Simulation summary

Calculations on tetragonal BaMnSbF (P4/nmm) with r2SCAN+rVV10 yield a rate of change of the band gap with pressure of -15.3 meV/GPa, a calculated change in band gap per unit volumetric strain of 0.73 eV, a calculated derivative of the smallest direct gap with respect to ln V of 0.80 eV, a logarithmic volume derivative of the magnetic moment of 0.21 and a bulk modulus −V(∂P/∂V) of 47.6 GPa.